DFT results

amorphous InGaZnO4 (cooled at 3 K/ps), Zn atom (bonded to 3 O; to 4 O without the defect; 1.77 Å from the defect) at an O vacancy (charge 0; the missing O was bonded to 1 Ga and 3 Zn; nearest metals Ga at 1.6 Å, Zn at 1.8 Å, Zn at 1.8 Å, Zn at 3.1 Å and Ga at 3.4 Å) by LAK on r2SCAN geometries (remark: such values missed their lab check; a learned potential made the glass) => QCC C_Q for Zn-67 21.5 MHz